First-principles data

Formula; Space group; Method; Result
BaAs₂Te₄; R3̄m, no. 166; LDA; "elastic constant C44 49.87 GPa; Poisson's ratio (Hill average) 0.266; longitudinal speed of sound in a polycrystal 3.793 km/s; transverse speed of sound in a polycrystal 2.143 km/s; elastic Debye temperature 227.8 K"
HfTiMnNi; P4mm, no. 99; WC; theoretical band gap 0.00 eV